Calculated properties

Formula  Symmetry  System  Method  Remark  Result
Fr2AsIBr4  I4mm  -  r2SCAN+SOC  -  ΔHf -1.34 eV/atom
RbCs3S2  P-4m2  -  optPBE-vdW  -  V/N 44.3 Å^3/atom
GaCuNiLa  R3m  -1.5% strain applied along the [1-100] axis  GGA-PBEsol  -  near-Fermi-level density of states (DOS, window half-width ≈ 0.2 eV) 0.703 states/eV per atom; ⟨vF⟩ 4.009 10⁵ m/s; strain-induced change in total energy 1.578 meV atom⁻¹; uniaxial stress (tension positive) -1.875 GPa
Al2GaSb3  P3m1  -  GGA-PBEsol  without LO-TO splitting  highest optical phonon frequency at Γ 322 cm-1
Sc3Gd3TeO12  R3  -  r²SCAN  -  V/N 12.8 Å^3/atom
H2InBr5  P1  -  r2SCAN+D3(BJ)  -  V/N 28.6 Å^3/atom
AlZn2AgO4  I-42m  -  HSE  -  theoretical band-gap energy 1.89 eV
LaOsSi3  I4mm  -1% biaxial strain in the (001) plane  rev-vdW-DF2  -  V/N 18.1 Å^3/atom
AuNi2La3  P4/mmm  -  MACE-MPA-0 (machine-learned potential)  -  elastic stiffness constant C44 2.91 GPa; ν_VRH 0.426; aggregate compressional wave velocity VP 2.823 km s⁻¹; speed of sound (shear waves, polycrystal) 1.012 km s⁻¹; elastic Debye temperature θD 118.6 K
MoAgCu2  Pmm2  -  HSE  -  lowest zone-center optical phonon frequency (negative if imaginary) 38.96 cm-1
PbCd2S2Te  I-4m2  -  r²SCAN  -  electron band mass 0.35 mₑ
Ca2Ge2TeSe3  Pm  -  DD-r2SCANH  -  theoretical band-gap energy 2.01 eV
In2Mg2ScBa  P-3m1  -  LAK  -  near-Fermi-level density of states (DOS, window half-width ≈ 0.2 eV) 0.587 states/eV per atom
AlGa2ScN4  P2/m  -  AM05  doubtful  harmonic mean of the directional hole effective masses 0.581 mₑ
Mg3BN3  P6_3/mmc  +0.75% biaxial strain parallel to (0001)  PET-MAD-S 1.6 (machine-learned potential)  -  lowest zone-center optical phonon frequency (negative if imaginary) 56.43 cm-1
Pt2TiSe6  P-3m1  external pressure of 8 GPa  GFN1-xTB (tight binding)  -  near-Fermi-level density of states (DOS, window half-width ≈ 0.2 eV) 1.176 states/eV per atom